First-principles data

| formula | symmetry | system | theory | theoretical energy gap [eV] |
|---|---|---|---|---|
| (11-20) Mg₃ZnS₄ surface | R-3m | 9.1 Å thick | PBEsol | 1.27 |
| W₂SeTe₃ | Pm | isolated sheet, thickness of 3 layers | optB88-vdW | 0.00 |
| YCN | C2/m | - | HSE06 | 1.65 |
| InGaAl2P4 | Cm | (010) surface, 4.0 Å film | PBE | 2.09 |
| (010) SnGeSi surface | Cm | H-passivated thin film, t = 8.3 Å | HSE06 | 1.90 |
| MgZnGe₂O₆ | R3 | - | PBE0@PBE | 5.64 |
| GeSi3 | P2/m | - | GLLB-SC | 0.51 |
| sinoite (Si₂N₂O) | - | (010) facet, 11.1 Å thick | PBEsol | 2.99 |